Calculated properties

Within PET-OMat-S (machine-learned potential), ZrMoCN (P3m1, No. 156) is found to have a shear modulus (Hill average) of 132.5 GPa, a Young's modulus (Hill average) of 339.8 GPa, an elastic constant C11 of 454.0 GPa, an elastic constant C12 of 165.1 GPa, an elastic constant C13 of 155.6 GPa and an elastic constant C33 of 485.2 GPa.
Within DFT (LDA), Ge2STe(11-20) (R3m, No. 160) (8.0 Å film) is found to have an ionization energy of 4.97 eV.
Within hybrid DFT (HSE06), a 2D slab of GaS (gallium(II) sulfide) is found to have an ionization energy of 6.72 eV.
Within PBE+D3(BJ), a vanadium atom occupying a tin lattice site in HfSnSe4 (P-3m1, No. 164) (1 in 4) (remark: doubtful) is found to have a net spin moment of the cell of 0.965 μB.
NbSi2C3 (P3m1, No. 156) was studied in DFT (PBEsol), where its density of states within about 0.4 eV of the Fermi level equals 0.367 states/eV per atom.
Within DFT (PBE), neutral Al_Cu in Hf2CuAl3 (R-3m, No. 166) (24-atom cell) is found to have a density of states within about 0.4 eV of the Fermi level of 0.574 states/eV per atom.
Within DFT (PBEsol), O1-lithium titanium disulfide(10-10) (8.8 Å film) is found to have a mean distance to the nearest neighbour of 2.398 Å, a distance between the film's outermost nuclei of 7.833 Å and a shortest distance between two atoms of 2.279 Å.
Mg4SnSi3N8 (R3m, No. 160) was studied in DFT (PBE), where its density equals 3.610 g/cm³, its mean distance to the nearest neighbour equals 1.835 Å, its lattice constant a equals 6.355 Å, its lattice constant c equals 16.27 Å, its mean distance from Sn to its 4 nearest neighbours equals 2.101 Å and its mean distance from Si to its 4 nearest neighbours equals 1.853 Å.